- AlHgITe (space group P3m1, #156): r2SCAN+rVV10 closest Al–I contact distance 2.47 angstrom, closest Al–Te contact distance 2.67 angstrom, closest Hg–I contact distance 3.77 angstrom
- Hf3Ga3Al (space group Cmcm): r2SCAN meta-GGA shortest Ga–Ga distance 2.45 angstrom, closest Ga–Al contact distance 2.53 angstrom, closest Hf–Ga contact distance 2.69 angstrom
- AsSSc₃ (space group Pnma, #62): r2SCAN meta-GGA closest Sc–S contact distance 2.58 angstrom, closest Sc–As contact distance 2.66 angstrom
- AsPt₄Sn₃Sr₂ (space group P4̄m2, #115): r2SCAN meta-GGA closest Pt–As contact distance 2.63 angstrom, closest Pt–Sn contact distance 2.63 angstrom, closest Sr–Sn contact distance 3.46 angstrom
- Pd4Pt3In (space group C2/m): r2SCAN meta-GGA closest Pd–Pt contact distance 2.76 angstrom, closest Pd–In contact distance 2.79 angstrom
- RhTe6Cl3 (space group R-3c): r2SCAN+rVV10 closest Rh–Te contact distance 2.67 angstrom, closest Te–Cl contact distance 2.81 angstrom
- Ag₃Sn₈Sr₃ (space group C2/m, #12): r2SCAN meta-GGA closest Ag–Sn contact distance 2.78 angstrom, shortest Sn–Sn distance 3.02 angstrom, closest Sr–Sn contact distance 3.47 angstrom
- K2TbTmS4 (space group P2/m): r2SCAN+rVV10 closest Tm–S contact distance 2.72 angstrom, closest Tb–S contact distance 2.76 angstrom, closest K–S contact distance 3.14 angstrom
- KAgYCl5 (space group C2/c): r2SCAN+rVV10 closest Ag–Cl contact distance 2.55 angstrom, closest Y–Cl contact distance 2.61 angstrom, closest K–Cl contact distance 3.04 angstrom
- Ge₂InPd₈ (space group C2/m, #12): r2SCAN meta-GGA closest Pd–Ge contact distance 2.42 angstrom, closest Pd–In contact distance 2.66 angstrom
- O₁₃Pb₄Sb₂Sn₂ (space group Imm2, #44): r2SCAN meta-GGA closest Sb–O contact distance 1.97 angstrom, closest Sn–O contact distance 2.04 angstrom, closest Pb–O contact distance 2.30 angstrom
- NiPd₂Zr (space group P4/mmm, #123): r2SCAN meta-GGA shortest Pd–Pd distance 2.76 angstrom, closest Zr–Ni contact distance 2.76 angstrom